Computed values

RPBE//rev-vdW-DF2 gives the reaction MoO2(acac)2* → MoO2(acac)* + acac* on Mo(110) precovered with 9.1 O per nm² (1.75 nm² cell, acac: acetylacetonate) (remark: the barrier may be too high, as the path starts above the reactants' lowest state; DFT didn't follow the whole path) an activation barrier from the adsorbed reactant of 0.76 eV, an energy of the transition state relative to the gas-phase reactant of -0.56 eV and an energy of the transition state less that on the clean surface, both relative to the gas of 1.96 eV. RPBE//rev-vdW-DF2 predicts that the reaction SiH(CH3)3* → SiH(CH3)2* + CH3* on Ir(111) precovered with 7.8 CH3 per nm² (1.03 nm² cell) (remark: only an estimate, as no saddle converged; the reactant is unbound in this method, so this means little) has an activation barrier from the adsorbed reactant of 3.69 eV. optB88-vdW//rev-vdW-DF2 predicts that the reaction CH3C(CH2)CH2* → tmm* + H* on Al-terminated NiAl(100) (tmm: trimethylenemethane) (remark: the same calculation in rev-vdW-DF2 missed its lab check) has an activation barrier from the adsorbed reactant of 0.82 eV. rev-vdW-DF2 gives the reaction Ru(C6H6)(tmm)* → Ru(C6H6)* + tmm* on Ru(0001) precovered with 3.1 tmm per nm² (1.59 nm² cell, tmm: trimethylenemethane) (remark: this method missed its lab check on clean surfaces' barriers; only an estimate, as no saddle converged) an activation barrier from the adsorbed reactant of 6.50 eV and an energy of the transition state relative to the gas-phase reactant of 5.97 eV. rev-vdW-DF2 predicts that CHCHCCHCCH* → CHCCHCCHC* + H* on Rh(100) (remark: this method missed its lab check) has an activation barrier from the adsorbed reactant of 0.67 eV.